DFT results

m-hafnia, complex of a S dopant on an O site and Cu at an interstitial site, lowest-energy configuration for each charge state by DFT-HSE06 (remark: the supercell may bias an open shell's anisotropy; not checked against measurements) → thermodynamic transition level ε(+2/+1) relative to the valence band maximum at a hydrostatic volumetric strain of -1.5% 2.092 eV, thermodynamic transition level ε(+2/+1) relative to the valence band maximum at a hydrostatic volumetric strain of +1.5% 2.228 eV, CTL (+2/+1) referenced to the valence band edge, -2% in-plane biaxial strain on (001) 2.172 eV, CTL (+2/+1) referenced to the valence band edge, +2% in-plane biaxial strain on (001) 2.155 eV, (+2/+1) charge transition level above the VBM at -1% strain under uniaxial stress along [100] 2.122 eV, (+2/+1) charge transition level above the VBM at +1% strain under uniaxial stress along [100] 2.191 eV
Si–O bond cleavage in Si(OH)₂F-OSiH₃ (a cluster model of SiO₂) by F⁻ in aqueous solution, etchant 1 mol dm⁻³, 1 additional explicit solvent water, associative mechanism by r2SCAN-D4/SMD//B3LYP-D4 (remark: this method missed its lab check; with so few waters the barrier may be far off) → ΔG‡(25 °C, largest rise from reactants or any earlier minimum) 54.0 kJ/mol, common logarithm of the transition-state theory (TST) rate per bond per second in 1 molar etchant at 25 °C 3.3
indium gallium oxide (amorphous, 1 In per 1 Ga), O atom (bonded to 2 In and 1 Ga; 3.79 Å from the defect) at interstitial H (charge -1; as a hydroxyl; nearest metals Ga at 2.4 Å, Ga at 2.6 Å, Ga at 2.6 Å, In at 2.7 Å and In at 3.4 Å) by HSE06 on r2SCAN geometries (remark: such values missed their lab check; a learned potential made the glass; metals trap two of the electrons, and in HSE06 such forms are almost never as stable as charge +1) → ¹⁷O NMR quadrupolar coupling parameter C_Q 4.72 MHz
FSG dielectric (SiOF) with [F] = 7 at.% (Si₃₆F₈O₆₈), reaction Si-O + HBr → Si-Br + H-O of one molecule with one Si-O bond, attack on Si bonded to 4 O, cleaving one 1.63 Å bond to O that bridges 2 Si at 128°, site chosen for low product energy by r2SCAN+rVV10 (remark: the glass is a bond-switching model) → ZPE correction to the energy of the reactant complex (relative to the isolated molecule and pristine glass) 0.05 eV, ΔE_ZPE for the reaction (starting from the free gas and the empty glass) 0.13 eV
polar orthorhombic (Pca21) Hf0.5Zr0.5O2 with Sr on 3.12% of the cation sites, compensating vacancies on 1.56% of the O sites and uncompensated vacancies on 3.12% of the O sites, stress-free, one quasi-random Zr16Hf15SrO61 cell, single domain, axis 1 the long one and 3 along the polarization as counted from fluorite by DFT (LDA) (remark: not checked against measurements) → piezoelectric tensor component d33 -3.5 pm/V, piezoelectric tensor component d31 0.2 pm/V, piezoelectric tensor component d32 -2.3 pm/V, piezoelectric tensor component d15 0.5 pm/V, piezoelectric tensor component d24 9.6 pm/V, piezoelectric strain coefficient d33,f of a laterally clamped film, along c -4.25 pm/V
LiF (100) surface, reaction Li* + F* + CH3SH(g) → Li(SCH3)* + HF(g) at a top Li atom (originally bonded to 5 F), 1.18 nm² surface cell by rev-vdW-DF2//r2SCAN+rVV10 (remark: not checked against measurements) → ΔE_rxn for the ligand-uptake step 1.58 eV
(101)-oriented alpha-cristobalite SiO₂ with a silanol number of 4.9 OH/nm2 (all single silanols), reaction O-GaEt2* + NH2 → O-GaEt(CH2CH2)* + NH3 (hydrogen abstraction by a radical; following O-H* + GaEt3 → O-GaEt2* + C2H6; the grafted Ga is bonded to one O and one OH of the surface), 1.63 nm² supercell by r2SCAN+rVV10 → ZPVE correction to ΔE‡ referenced to the adsorbed reactants -0.05 eV, vibrational zero-point contribution to the saddle-point energy relative to the reactants at infinite separation 0.04 eV, ZPE contribution to ΔE_rxn (separated products relative to separated reactants) 0.02 eV
amorphous In₂O₃ (a-In₂O₃), O atom (bonded to 3 In at 2.07 to 2.23 Å) (the lower in coupling of 2 such), quenched structure 6, no defects by r2SCAN with semicore states (remark: such values missed their lab check; a learned potential made the glass) → ¹⁷O NMR quadrupolar coupling parameter C_Q 4.41 MHz
fluorinated wurtzite ZnO(10-10), with 11.9 F per nm², ligand transfer F* + SiF3Cl → Cl* + SiF4, which hands Cl to a top Zn atom (originally bonded to 4 F and 1 O), 1.34 nm² cell by transition-state theory on r2SCAN+rVV10 (remark: this method missed its lab check on barriers; a higher saddle may lie on the way; other bonds change too; the saddle covers only a later part of the step; the saddle may be that of another motion; the surface is metastable, as it has a lower form) → log10 of the reaction rate per free site (s⁻¹) from the gas at 1 Torr and 150 °C 4.2, log10 of the reaction rate per free site (s⁻¹) from the gas at 1 Torr and 250 °C 3.2, log10 of the reaction rate per free site (s⁻¹) from the gas at 1 Torr and 350 °C 2.5, log10 k (k in s⁻¹) at 150 °C, starting from an intermediate 5.5, log10 k (k in s⁻¹) at 250 °C, starting from an intermediate 7.1, log10 k (k in s⁻¹) at 350 °C, starting from an intermediate 8.1
Sc-doped polar orthorhombic HfO₂ (Pca2₁) with Sc on 6.25% of cation sites and charge-compensating vacancies on 1.56% of O sites, (111) film, 0% biaxial strain, Hf₃₀Sc₂O₆₃ SQS cell, homogeneous polarization switching via Pbcm with O crossing the cation planes by DFT-PBEsol (remark: the same calculation in r2SCAN+rVV10 missed its lab check; real films switch at far lower fields) → intrinsic switching field from the maximum slope of the energy path, forward 18.9 MV/cm, intrinsic coercive field for backward switching, from the steepest slope of the energy path 18.4 MV/cm
4H-silicon carbide, complex of a Cl dopant on a C site and a vanadium dopant on a Si site, 4H polytype, charge -1, spin 3/2, on the hexagonal site of C and the hexagonal site of Si, about Cs symmetry, nucleus: V with 3 C at 1.99 to 2.00 Å and 1 Cl at 2.34 Å, part of the defect and with the most spin by DD-PBE0 on HSE06 geometries (remark: transition-metal guests' couplings missed their lab check; the orbital term is left out, and may be large) → isotropic ⁵¹V hyperfine coupling constant 49.5 MHz, ⁵¹V anisotropic hyperfine coupling constant b (A∥ = A_iso + 2b) 41.3 MHz
Be-doped polar orthorhombic HfO₂ (Pca2₁) with Be on 3.12% of cation sites and charge-compensating vacancies on 1.56% of O sites, (001) film, -2% biaxial strain, Hf₃₁BeO₆₃ SQS cell, homogeneous polarization switching via Pbcm with O crossing the cation planes by r2SCAN+rVV10 (remark: not checked against measurements) → polarization switching barrier 148.5 meV per formula unit, ΔE(reversed − initial), same dopant site occupancy 11.3 meV per formula unit, spontaneous polarization Ps (half the switched charge along c) 69.9 μC cm⁻²
wurtzite AlN [P63mc], Zr on Al's site next to a vacancy of Al, charge -1, spin 1/2, about C1 symmetry, nucleus: N with 4 Al at 1.89 to 1.90 Å, 2.89 Å from the atom with the most spin, the higher in isotropic coupling's size of 2 such by DD-PBE0 on HSE06 geometries → isotropic hyperfine parameter A_iso of ¹⁴N 4.33 MHz, ¹⁴N anisotropic hyperfine constant b (A∥ = a + 2b) 2.04 MHz, quadrupolar coupling constant CQ for nitrogen-14 -0.05 MHz, Voronoi atomic spin population ρ 0.035 electrons
amorphous InGaZnO_x (In/Ga/Zn molar ratio 1/2/1), O atom (bonded to 1 In, 1 Ga and 1 Zn at 1.84 to 2.13 Å), quenched structure 5, no defects by LAK on r2SCAN geometries (remark: such values missed their lab check; a learned potential made the glass) → ¹⁷O NMR quadrupolar coupling parameter C_Q 4.37 MHz
polar-face SiO₂/4H-SiC structure with one Si atom near the interface replaced by V, 1.3 Å from the SiO₂/4H-SiC(0001̄) interface (C face, interface 2), on the SiC side, site bonded to 4 C by TASK (remark: one site in one model; includes a wider rearrangement of the stack; not converged with the cell's size) → effective correlation energy U (negative for negative-U behavior), charge state -1 0.77 eV, effective correlation energy U (negative for negative-U behavior), charge state -2 0.40 eV
amorphous InGaZnO4 with 6.9 OH per nm², band of the Ga-O stretch of OH bonded to Ga (mixed with the bend of OH bonded to two Zn; the lower in wavenumber of 2 such; 2 modes per cell) at the reacting site before the step O-H* + WF6 → O-WF5* + HF, 1.2 nm² cell by r2SCAN+rVV10 (remark: not checked against measurements; one small patch, and a learned potential made the glass) → IR intensity per cell from the dynamic dipole normal to the surface 25 km/mol
the transition state of the gas-phase protolysis Rh(EtCp)(chd) + HCOOH → Rh(HCOO)(chd) + EtCpH, singlet path; EtCpH: 1-ethylcyclopentadiene, chd: 1,3-cyclohexadiene by ωB97X-D3(BJ) → interatomic distance R(Rh-C) of the cleaving bond 2.27 Å, Rh–C Mayer BO (bond being broken) 0.77, interatomic distance R(H-O) of the cleaving bond 1.24 Å, H–O Mayer BO (bond being broken) 0.45, interatomic distance R(Rh-O) of the incipient bond 2.15 Å, BO_Mayer(Rh–O) of the forming bond 0.31
a 2-atom Re cluster on bare NiSi(010), in the setting Pnma, whose b is the shortest axis, lowest form found, including any reaction with the surface by r2SCAN+rVV10 (remark: may include a change of the surface itself; it reacts with the surface, and a lower structure may well be missing; the thin slab distorts; the surface is metastable, as it has a lower form) → shortest Re-Re bond length in the cluster 2.68 Å, nearest-neighbor distance to a surface Si atom 2.33 Å, net Bader charge of the cluster -0.88 e, Σm_Hirshfeld over the cluster atoms (spin only) 0.0 μB, cluster–support adhesion energy, E_adh (gas-phase cluster fixed in the adsorbed geometry as reference, positive for binding) 12.94 eV
amorphous Ga₂O₃ (a-Ga₂O₃), O atom (bonded to 3 Ga; 3.64 Å from the defect) at interstitial H (charge -1; as H on metal; nearest metals Ga at 1.7 Å, Ga at 1.8 Å, Ga at 2.6 Å, Ga at 2.9 Å and Ga at 3.2 Å) by DFT-r2SCAN (remark: such values missed their lab check; a learned potential made the glass; usually not the lowest form at this charge) → ¹⁷O NMR quadrupolar coupling parameter C_Q 3.36 MHz, asymmetry parameter of the nuclear quadrupole interaction 0.36
monoclinic zirconium dioxide, complex of a Cl dopant on an O site and a Mg dopant on a Zr site, charge 0, spin 1/2, on the O site with 3 Zr at a mean 2.09 Å, about C1 symmetry, nucleus: O with 3 Zr at 2.05 to 2.13 Å, 2.69 Å from the atom with the most spin by DFT-HSE06 (remark: this charge is never the stable one) → ¹⁷O A-tensor eigenvalue of smallest magnitude -0.48 MHz, ¹⁷O HFC principal value Aii (second largest in magnitude) -0.85 MHz, principal component of A(¹⁷O) with the largest absolute value -16.8 MHz, core-polarisation term of the isotropic ¹⁷O HFCC 4.39 MHz
reaction Ti(N(CH3)2)2Cl2* → Ti(N(CH3)2)Cl2* + N(CH3)2* on Si-terminated C54-TiSi2(111) precovered with 3.7 N(CH3)2 per nm², surface cell area 1.36 nm² by r2SCAN+rVV10//rev-vdW-DF2 (remark: the same calculation in rev-vdW-DF2 missed its lab check on clean surfaces' barriers; the barrier may be too high, as the path starts above the reactants' lowest state; the layer rearranges into a higher form than its reference, and a lower one may exist) → activation energy from the adsorbed reactant 2.39 eV, transition-state energy referenced to the vapour-phase reactant 1.86 eV
corundum (aluminum oxide), complex of a C dopant on an Al site and a Mg dopant on an Al site, charge +2, spin 1, about C1 symmetry, nucleus: Al with 6 O at 1.79 to 2.01 Å, 3.3 Å from the atom with the most spin by DFT-HSE06 (remark: the isotropic part lacks core polarization) → isotropic component of the aluminum-27 hyperfine interaction -13.8 MHz, ²⁷Al anisotropic hyperfine constant b (A∥ = a + 2b) 0.63 MHz
strontium fluoride (SrF₂) [#225], fluorite phase, (001)[100] shear deformation with the remaining strain components free to relax by RPBE → τ_true at shear strain γ = 1.4% 0.33 GPa, τ_true at shear strain γ = 3.5% 0.81 GPa, τ_true at shear strain γ = 7% 1.62 GPa, τ_true at shear strain γ = 10.5% 2.41 GPa, τ_true at shear strain γ = 14% 3.18 GPa, τ_true at shear strain γ = 17.5% 3.91 GPa
indium zinc oxide (amorphous, 5 In per 1 Zn), O atom (bonded to 3 In and 1 Zn; 3.58 Å from the defect) at interstitial H (charge +1; as a hydroxyl; nearest metals Zn at 2.4 Å, In at 2.6 Å, In at 2.7 Å, In at 2.8 Å and Zn at 2.8 Å) by HSE06 on r2SCAN geometries (remark: such values missed their lab check; a learned potential made the glass) → ¹⁷O NMR quadrupolar coupling parameter C_Q 0.94 MHz
amorphous In-Ga-Zn oxide (In:Ga:Zn = 2:3:1), Ga atom (bonded to 4 O; 2.91 Å from the defect) at an O vacancy holding one H (charge -1; as H on metal; the missing O was bonded to 1 In and 2 Ga; nearest metals Ga at 1.7 Å, In at 1.8 Å, Ga at 2.1 Å, Ga at 3.0 Å and Ga at 3.5 Å) by DFT-r2SCAN (remark: not checked against measurements; a learned potential made the glass; the structure isn't a minimum in HSE06; metals trap two of the electrons, and in HSE06 such forms are almost never as stable as charge +1; includes a lasting rearrangement of the glass; without the cell's charged background, about 0.2 eV higher per unit of positive charge; with the core hole its sign may differ) → Ga 1s XPS binding energy shift (initial-state approximation) referenced to the mean of all Ga sites in the defect-free film -0.16 eV, initial-state chemical shift of the Ga 1s XPS binding energy from the same atom's defect-free value 0.22 eV
bare (100)-oriented ZrN surface, ordered monolayer of the thiol C18H38S (R-SH → RS* + ½ H2, R = octadecyl), packing density 3.18 molecules/nm², 1 per supercell by optB88-vdW on rev-vdW-DF2 geometries (remark: this kind of calculation missed its lab check; such changes were mostly too negative; noisy by about 0.05 eV) → overlayer-induced change in work function ΔW 0.88 eV
aqueous oxidation of the Si-H bond of Si(OSiH3)2(SiH3)-H (a cluster model of silicon's native oxide) by H2O2 with F⁻, extra explicit H2O: 3, etchant: 1 M and preassociated, oxidation: multistep by B3LYP-D4/C-PCM (remark: this method missed its lab check) → Gibbs free energy at 25 °C of the upper point relative to the lower point (points taken from the ωB97M-V barrier) 84.1 kJ/mol
indium gallium oxide (amorphous, 3 In per 1 Ga), In atom (neighbours O at 2.16, 2.17, 2.20, 2.27, 2.33 and 2.33 Å; nearest metal In at 3.31 Å; 2.8 Å from the defect) at interstitial H (charge +1; as a hydroxyl; nearest metals In at 2.7 Å, In at 2.7 Å, In at 2.8 Å, Ga at 3.1 Å and In at 3.5 Å) by DFT-r2SCAN (remark: not checked against measurements; a learned potential made the glass; without the cell's charged background, about 0.2 eV higher per unit of positive charge; with the core hole its sign may differ) → In 1s XPS binding energy shift (initial-state approximation) referenced to the mean of all In sites in the defect-free film 0.73 eV, initial-state chemical shift of the In 1s XPS binding energy from the same atom's defect-free value 0.39 eV
oxidation of the Si-Si bond in the silicon cluster model Si(SiH₃)F₂-SiH₃ by H₂O₂ in aqueous solution, 1 further explicit water, etchant at 1 mol/L, an alternative to the lowest path found, one-step oxidation by ωB97M-V/SMD//B3LYP-D4 (remark: this method missed its lab check) → ΔG‡(25 °C, largest rise from reactants or any earlier minimum) 111.9 kJ/mol
surface-bound CHCHNH on aluminum-terminated Ni₂Al₃(101̄1) by rev-vdW-DF2 → closest C(ads)–Al(surf) contact 2.06 Å, closest N(ads)–Al(surf) contact 1.93 Å, adsorbate C–H bond length 1.10 Å, C-C bond length of the adsorbed species 1.41 Å, adsorbate C–N bond length 1.34 Å, adsorbate N–H bond length 1.02 Å
adsorbed H₂O on Ru(0001) with preadsorbed CH₂CHCH₂ at 2.9 per nm², surface cell area 1.02 nm² by r2SCAN+rVV10//rev-vdW-DF2 (remark: the same calculation in rev-vdW-DF2 missed its lab check on clean surfaces; it binds differently on the clean surface) → E_ads − E_ads(clean surface), positive if weaker 0.17 eV
exchange reaction Rh(CH₂CHCH₂)(CO)₂(g) + SiCl(CH₃)₃(g) → RhCl(CO)₂(g) + Si(CH₂CHCH₂)(CH₃)₃(g) by transition-state theory with Eckart tunneling on PBE0-D3(BJ)//ωB97X-D3(BJ) (remark: not checked against measurements) → decadic logarithm of the reaction rate constant in cm³ per molecule per second at 100 °C in the high-pressure limit -32.1, decadic logarithm of the reaction rate constant in cm³ per molecule per second at 200 °C in the high-pressure limit -28.7, decadic logarithm of the reaction rate constant in cm³ per molecule per second at 300 °C in the high-pressure limit -26.5, decadic logarithm of the reaction rate constant in cm³ per molecule per second at 400 °C in the high-pressure limit -25.0